a-InGaZnO4, 12 O atoms (those within 4 Å of the defect) at an O vacancy holding one H (charge +1; as H on metal; the missing O was bonded to 3 In and 1 Zn; nearest metals Zn at 1.8 Å, In at 2.1 Å, In at 2.4 Å, In at 2.5 Å and Ga at 3.6 Å) by r2SCAN (remark: not checked against measurements; a learned potential made the glass; without the cell's charged background, about 0.2 eV higher per unit of positive charge) -> average initial-state O 1s core-level binding energy shift relative to the same atoms in the defect-free structure 0.20 eV